Calculated properties

ZrCo<sub>2</sub>Ga<sub>5</sub> in #139 by r2SCAN -> magnetization 0.083 T, spin polarisation at the Fermi level 4 %
VRuRh6 in P4/mmm by r2SCAN -> magnetization 0.24 T, spin polarisation at the Fermi level 21 %
Rb<sub>3</sub>Ce<sub>2</sub>PaTe<sub>6</sub> in #12 by r²SCAN+rVV10 -> magnetization 0.099 T, spin polarisation at the Fermi level 100 %
Rb<sub>2</sub>CuMnBr<sub>6</sub> in #139 by r²SCAN+U+rVV10 -> magnetization 0.16 T, spin polarisation at the Fermi level 100 %